Formula  Symmetry  Functional  Real permittivity ε′ at 633 nm  Imaginary permittivity ε″ at 633 nm
Ca₃Pt₇B₂  R3̄m, #166  DFT (r2SCAN)  -8.6  18
La₇BiBr₁₂  R3̄m, #166  r²SCAN+rVV10  2.8  2.6
InSnSb  P3m1, #156  r²SCAN+rVV10  -28  25
Mg₅Pt₄Sn  P4/mmm, #123  DFT (r2SCAN)  -18  19
LaIr₂GaP  P4/nmm, #129  DFT (r2SCAN)  6.6  16
Pd₇In  I4/mmm, #139  DFT (r2SCAN)  -12  18
V₃MoB₄  Pmm2, #25  DFT (r2SCAN)  -1.4  23
LaAuSnS  R3̄m, #166  r²SCAN+rVV10  3.8  12
CrCoRu₂  P4/mmm, #123  DFT (r2SCAN)  -3.6  39
La₆RhIr₂Au  R3, #146  DFT (r2SCAN)  0.40  13
BaSr₂Pt₇B₂  R3̄m, #166  DFT (r2SCAN)  -5.2  15
Hf₄NbSn₃  I4/mcm, #140  DFT (r2SCAN)  5.5  15
Mo3Ru2N  P4132  DFT (r2SCAN)  -4.1  43
AgGa5Bi  P4/mmm  DFT (r2SCAN)  -34  23
Cu₂Zn₃  P3̄m1, #164  DFT (r2SCAN)  -18  10
barium pernitride  I4/mmm, #139  DFT (r2SCAN)  -6.2  7.5
Y₂Pt₄InAl  P3̄m1, #164  DFT (r2SCAN)  -3.8  13
Y6Sn2BiSe3  C2/m  r²SCAN+rVV10  6.9  11
Ba₃Mg₄Ag₄  Immm, #71  DFT (r2SCAN)  -9.8  11
La2Pt4AuSi3  P-4m2  DFT (r2SCAN)  -2.0  13
HfTiRu₂  P4/mmm, #123  DFT (r2SCAN)  19  32
Li₂HfPd₂  I4/mmm, #139  DFT (r2SCAN)  -4.6  11
Sc₃ZrZn₄  P4/mmm, #123  DFT (r2SCAN)  3.2  20
PdCu2Au6  C2/m  DFT (r2SCAN)  -8.6  12